First-principles data

When Fe$_6$Sr$_5$O$_{18}$ (R3m) is calculated with r2SCAN meta-GGA (remark: the magnetic order is undecided), the net magnetization is 0.55 μB per atom. When Al$_4$CoScSi (P4/mmm) is calculated with r2SCAN meta-GGA, the net magnetization is 0.00 μB per atom.